DFT results

Tl2SiF6 (Fm-3m)
functional: SevenNet-0 (machine-learned potential)
volume per atom: 18 Å^3/atom

CrNbO4 (chromium orthoniobate) (Cmmm), +2.25% uniaxial strain parallel to [010]
functional: DFT (PBE)
volume per atom: 11 Å^3/atom

TiPtSe2Te2, two-dimensional structure, uniaxial strain of +4% parallel to the shortest primitive vector, no Poisson relaxation
functional: DFT-LDA
DOS near E_F (about ±0.2 eV): 0.234 states/eV per atom

Mg2PI (R3m)
functional: GW (G0W0@PBE)
calculated smallest direct gap: 2.156 eV